Computed values

corundum-type Mg$_4$Nb$_2$O$_9$ by G0W0 with spin-orbit coupling => calculated bandgap energy 6.20 eV
tellurium(IV) oxide (TeO$_2$) [P2$_1$2$_1$2$_1$] by hybrid DFT (HSE06) => calculated bandgap energy 4.26 eV; vs expt.: TeO2 (α, P41212): optical gap 3.75 eV